## V3Ga2N in P4132, No. 213
revPBE results
density of states within about 0.4 eV of the Fermi energy: 0.621 states/eV per atom

## RuW7 in Im-3m, No. 229
GGA-PBEsol results
E_f: 0.1 eV/atom

## NaLaHf2S6 in Amm2, No. 38
GGA-PBE results
mh* (harmonic average over directions): 0.742 m₀

## SrMnCoAs2 in I-4m2, No. 119, -1.6% (001) biaxial strain
DFT-LDA results
density of states within about 0.2 eV of the Fermi energy: 0.852 states/eV per atom
degree of spin polarisation around EF: -40.54 %
largest local magnetic moment (spin contribution): 1.595 μ_B

## GaBNP in P-6m2, No. 187, under uniaxial strain of +2.4% in the [11-20] direction, other dimensions fixed
revPBE+D3(BJ) results
strain-induced change in total energy: 11.13 meV atom⁻¹
σ (uniaxial, tension positive): 9.996 GPa

## K2S2O4ClF in Pm, No. 6, -1% [100] uniaxial strain
GGA-PBEsol results
remark: doubtful
mh* (harmonic average over directions): 0.623 m₀

## GaAlNP in Pmm2, No. 25, +2% (001) biaxial strain
DFT-LDA results
volume per atom: 15 Å³/atom

## Na4H3F in Pm-3m, No. 221, -1% [110] uniaxial strain
HSE06@PBE results
calculated Eg^dir: 5.897 eV

## TlInTi2S6 in Pmm2
GGA-PBEsol results
volume per atom: 23 Å³/atom

## TaCrCN in R3m, No. 160
SevenNet-l3i5 (machine-learned potential) results
volume per atom: 10 Å³/atom

## Ti3Al in P63/mmc, +0.5% uniaxial strain along [0001]
r²SCAN+rVV10 results
calculated bandgap: 0.0 eV
experiment: unstrained Ti3Al (P63/mmc): band gap = 0 eV (metallic, no gap)

## SnGe2SiO8 in C2/m, No. 12
HSE06@PBE results
calculated Eg^dir: 4.121 eV